Simulation summary

Q: What does PBEsol give for orthorhombic CrB (+1.2% shear deformation between [100] and [010])?
A: The minimum optical phonon frequency ω_min at the Γ point (imaginary modes negative) is 285.4 cm⁻¹.

Q: What does SOGGA give for stannite Cu₂CdSnSe₄ (I4̄2m, no. 121) (+4.5% strain applied along the [001] axis)?
A: The strain energy is 5.462 meV atom⁻¹ and the uniaxial stress (tension positive) is 1.746 GPa.

Q: What does LDA give for tetragonal BePbN₂ (I4̄2d, no. 122)?
A: The Voigt–Reuss–Hill shear modulus is 81.84 GPa, the E_Hill is 208.4 GPa, the elastic modulus C11 is 228.1 GPa, the elastic modulus C12 is 125.0 GPa and the elastic modulus C13 is 116.0 GPa.

Q: What does PET-OMat-S (machine-learned potential) give for CrCo4 (I4/m)?
A: The ΔEf is 0.06 eV per atom.

Q: What does PBEsol give for tetragonal Sc₂RuAgC (P4/mmm, no. 123)?
A: The cell volume per atom is 15.8 Å³ per atom.

Q: What does r2SCAN give for orthorhombic FeCoNiZnN (Pmmm, no. 47)?
A: The theoretical density is 7.896 g/cm³, the avg. NN distance rNN is 2.031 Å, the average distance d_avg from Fe to the 2 nearest atoms is 1.880 Å and the average distance d_avg from Co to the 2 nearest atoms is 1.866 Å.

Q: What does rev-vdW-DF2 give for tetragonal Ca₂AgAl₇ (P4̄m2, no. 115)?
A: The density of states N(E) averaged over approximately EF ± 0.2 eV is 0.200 states/eV per atom.

Task: estimate the PBEsol result for tetragonal BaZr₂As₂ (I4/mmm, no. 139).
Answer: bulk elastic modulus 51 GPa

Task: estimate the PBEsol result for tetragonal NbPtSi (P4/nmm, no. 129).
Answer: minimum optical phonon frequency ω_min at the Γ point (imaginary modes negative) 30.34 cm⁻¹, phonon resistivity ρph perpendicular to c at T = 300 K 47.71 micro-ohm cm, phonon resistivity ρph parallel to c at T = 300 K 19.18 micro-ohm cm, total EPC strength λ 0.445 and mean free path of electrons at 300 K 5.134 nm

Q: What does PET-OMAD-S (machine-learned potential) give for trigonal Ga₆As₅N (P31m, no. 157)?
A: The ΔEf is -0.28 eV per atom.

Q: What does r²SCAN+D3(BJ) give for rhombohedral Sc₂S₃ (R3̄, no. 148) (under 0.5 GPa pressure)?
A: The computed bandgap energy is 1.74 eV.
Experiment gives Sc2S3 (Fddd) at ambient pressure a band gap of 2.8 eV.

Task: estimate the r²SCAN+SOC result for tetragonal TiVGe (P4/nmm, no. 129).
Answer: cell volume per atom 15.0 Å³ per atom

Q: What does PBEsol give for hexagonal YbHgSn (P6₃mc, no. 186) ((0001)-plane biaxial strain: -1%) (remark: doubtful)?
A: The density of states N(E) averaged over approximately EF ± 0.2 eV is 0.878 states/eV per atom.

Task: estimate the PBEsol result for orthorhombic Na₂GeBr₃Cl (Amm2, no. 38) (remark: doubtful).
Answer: conduction-band effective mass 0.68 m0

Task: estimate the r²SCAN+D4 result for monoclinic K₂CN₂ (C2/m, no. 12).
Answer: average ε∞ 2.621 and directionally averaged long-wavelength refractive index 1.619

Q: What does MS0 give for AlNbO4 (P2/c)?
A: The computed lowest direct bandgap is 3.802 eV.

Task: estimate the PBEsol result for tetragonal ZnCdGeSe₄ (I4̄, no. 82).
Answer: ε(0) 10.6

Q: What does HSE06 give for monoclinic MgZnPbSnS₄ (P2/m, no. 10) (+2.4% strain applied along the [010] axis)?
A: The computed lowest direct bandgap is 0.660 eV.

Task: estimate the r2SCAN result for LiLaSn2O6 (R3).
Answer: theoretical density 6.357 g/cm³, avg. NN distance rNN 2.097 Å, cell parameter a 5.586 Å, lattice constant c 13.90 Å and average distance from the La site to its 6 nearest neighbors 2.555 Å

Task: estimate the DSH result for tetragonal HfZrGe₂O₈ (I4̄m2, no. 119).
Answer: computed bandgap energy 7.65 eV

Q: What does r2SCAN give for V₂GeC MAX phase?
A: The density of states N(E) averaged over approximately EF ± 0.2 eV is 0.610 states/eV per atom.

Task: estimate the LMBJ result for SnCdZn6Se8 (P-42m).
Answer: direction-averaged hole mass mh (harmonic mean) 0.817 m0

Q: What does LDA give for tetragonal Ru₃CdSiGe (I4/mmm, no. 139)?
A: The computed bandgap energy is 0.00 eV.

Task: estimate the HSE06 result for tetragonal HfSiO₄ (I4₁/amd, no. 141).
Answer: computed bandgap energy 7.24 eV
In experiments on HfSiO4 (amorphous), the band gap is 6.0 eV.

Task: estimate the HSEsol result for hexagonal LaIrZn (P6̄m2, no. 187) (+1.6% strain applied along the [11̄00] axis).
Answer: minimum optical phonon frequency ω_min at the Γ point (imaginary modes negative) 66.40 cm⁻¹

Q: What does MACE-MPA-0 (machine-learned potential) give for monoclinic Mn₅Ir (C2/m, no. 12) (remark: not the ground state)?
A: The Voigt–Reuss–Hill shear modulus is 97.60 GPa, the E_Hill is 243.9 GPa, the ν_VRH is 0.250, the longitudinal acoustic velocity (polycrystalline average) is 5.204 km s⁻¹, the transverse elastic wave velocity in the polycrystal is 3.006 km s⁻¹ and the Debye temperature ΘD from the average sound velocity is 434.4 K.

Task: estimate the r2SCAN result for trigonal SnGe₆Si (P3m1, no. 156) (remark: without LO-TO splitting).
Answer: highest optical phonon frequency at Γ 367 cm⁻¹

Q: What does PBEsol give for trigonal In₄P₂AsSb (P3m1, no. 156) (under 1 GPa pressure) (remark: without LO-TO splitting)?
A: The highest optical phonon frequency at Γ is 317 cm⁻¹.

Q: What does LDA give for cubic CoZn (Pm3̄m, no. 221)?
A: The elastic modulus C12 is 182.8 GPa, the elastic modulus C44 is 151.7 GPa and the ν_VRH is 0.333.

Task: estimate the HSE06 result for orthorhombic Ag₄Al (Immm, no. 71) (remark: without LO-TO splitting).
Answer: highest optical phonon frequency at Γ 197 cm⁻¹

Q: What does PET-OMat-S+D3(BJ) (machine-learned potential) give for Zn₂SiO₄ phase III (+3% shear deformation between [001] and [010])?
A: The minimum optical phonon frequency ω_min at the Γ point (imaginary modes negative) is 67.90 cm⁻¹.

Task: estimate the HISS+SOC result for orthorhombic MgCu₂Zn (Cmmm, no. 65) (constrained to the MgPd₂Zn lattice).
Answer: computed bandgap energy 0.00 eV